DFT results

rev-vdW-DF2 gives a 6-atom Ir cluster on monolayer MoTe2 (unreacted with the surface) (remark: the same calculation in r2SCAN+rVV10 missed its lab check; rests on an intact structure that is metastable against reacting with the surface; the flat form isn't level) an energy of the heaped or upright form less the flat-lying form of -1.16 eV.
HSE06+rVV10 on r2SCAN+rVV10 geometries predicts that Co adatom on free-standing 1H-WSe₂ monolayer with a WSe_6 vacancy, one W removed with all six nearest Se (remark: the same calculation in r2SCAN+rVV10 missed its lab check; the empty opening is metastable) has a binding energy at the most stable site, relative to the free atom (positive = bound) of 4.58 eV and an energy at the most stable site relative to an adatom on the pristine sheet of -3.79 eV.
r2SCAN-D4//PBE0-D3(BJ) gives the gas-phase reaction WHBr4 → WBr3 + HBr (remark: not checked against measurements) a reaction enthalpy at 298 K of 161.8 kJ mol⁻¹.
HISS predicts that near-interfacial nitrogen vacancy in the Al₂O₃/GaN(0001) system (3.5 Å into the GaN from interface 2 (N-face (000-1) GaN against Al₂O₃), site bonded to 4 Ga) (remark: one site in one model; not converged with the cell's size; the same calculation in HSE06 missed its lab check) has an effective correlation energy U (negative for negative-U behavior), charge state +2 of -0.14 eV.
optB88-vdW//r2SCAN+rVV10 predicts that the reaction RuCp2 → C10H9Ru* + H* (by C-H scission; RuCp2 = bis(cyclopentadienyl)ruthenium) at a full inhibitor layer of bis(dimethylamino)dimethylsilane (bound by SiMe2(NMe2)2 → SiC6H17N2* + ½ H2; 1.9 per nm²), less one molecule per cell, on bare Ru(0001) (1.57 nm² cell) (remark: not checked against measurements) has a ΔE, separated reactants → adsorbed products of -1.41 eV.
r²SCAN predicts that an O atom (bonded to 2 In and 1 Ga; 2.67 Å from the defect) at interstitial H (charge -1; as H on metal; nearest metals In at 1.8 Å, In at 1.9 Å, Ga at 2.8 Å, Ga at 3.0 Å and Ga at 3.7 Å) in In-Ga-O in the amorphous phase (In:Ga at. ratio 3:1) (remark: such values missed their lab check; a learned potential made the glass; usually not the lowest form at this charge) has an oxygen-17 quadrupolar coupling C_Q of 5.26 MHz and an asymmetry parameter of the nuclear quadrupole interaction of 0.83.
harmonic transition-state theory on r2SCAN+rVV10//rev-vdW-DF2 gives Si(CH₃)₂(CHCH₂)(a) → Si(CH₃)(CHCH₂)(a) + CH₃(a) on the copper (111) surface (remark: the same calculation in rev-vdW-DF2 missed its lab check on barriers) a base-10 logarithm of the forward reaction rate constant in s⁻¹ at 200 °C of -0.2, a base-10 logarithm of the forward reaction rate constant in s⁻¹ at 300 °C of 2.2, a base-10 logarithm of the forward reaction rate constant in s⁻¹ at 400 °C of 3.8 and a log₁₀(k_−1/s⁻¹), reverse step, per site with θ = 1 for each reacting adsorbate, T = 300 °C of 8.4.
HSE06-D3(BJ)//r2SCAN+rVV10 gives the reaction O-H* + WCl5 → O-WCl4* + HCl on non-crystalline HfO₂ with 6.7 surface OH groups per square nanometer (cell footprint 1.19 nm²) (remark: not checked against measurements; one patch of a glass that a learned potential made) a ΔE, separated reactants → separated products, annealed surface of -2.54 eV.
r²SCAN gives cleavage along a (111) plane doped with Sn at Si sites in Si (silicon) in Fd-3m (1 Sn per 4 primitive in-plane unit cells (planar density 1.95 × 10¹⁴ cm⁻²), electrically neutral cell, cleaved between layers initially 2.36 Å apart, Sn on the relaxed fracture surface) a q_Bader(Sn) of 0.27 e, a minimum Sn-Si distance of 2.579 angstrom and a Sn height above the topmost host atom of 0.99 angstrom.
rev-vdW-DF2 predicts that the band of the bend of OH bonded to Si (mixed with the Si-O stretch of OH bonded to Si; the higher in wavenumber of 2 such; 2 modes per cell) at the reacting site before the step O-H* + O-MoCl4* → (O)2MoCl3* + HCl (earlier: MoCl5 binds at O-H and loses Cl as HCl) on amorphous SiO2 with 4.1 OH per nm² (1.5 nm² cell) (remark: such values missed their lab check in r2SCAN+rVV10; one small patch, and a learned potential made the glass) has a harmonic vibrational frequency (intensity-weighted average) of 874 1/cm.
a collision-limit estimate on ωB97M-V//PBE0-D3(BJ) predicts that the gas-phase reaction Ru(chd)(CO)3 → Ru(CO)3 + chd (chd: 1,3-cyclohexadiene) (remark: not checked against measurements) has a log₁₀ of the upper-bound high-pressure-limit rate coefficient in s⁻¹ at 200 °C of -9.1, a log₁₀ of the upper-bound high-pressure-limit rate coefficient in s⁻¹ at 300 °C of -3.9 and a log₁₀ of the upper-bound high-pressure-limit rate coefficient in s⁻¹ at 400 °C of -0.2.
RPBE//r2SCAN+rVV10 gives the etch reaction CdF2(s) + 2 Hhfac(g) → Cd(hfac)2(g) + 2 HF(g) of CdF₂ (bulk) in Fm-3m (remark: only r2SCAN+rVV10 has a lab check's verdict) an overall ΔE per removed atom of 0.88 eV.